DFT results

Task: estimate the PBEsol result for a (310) slab of inverse perovskite Ti3InN.
Answer: workfunction 3.60 eV

Q: What does r2SCAN give for a (102) slab of MnCoGa2 in P4/mmm?
A: The workfunction is 4.65 eV.

Q: What does r2SCAN give for the (110) surface of MnGa4 in Im-3m?
A: The workfunction is 3.90 eV.

Q: What does r2SCAN give for a (112) slab of Pt5GaP in P4/mmm?
A: The workfunction is 5.32 eV.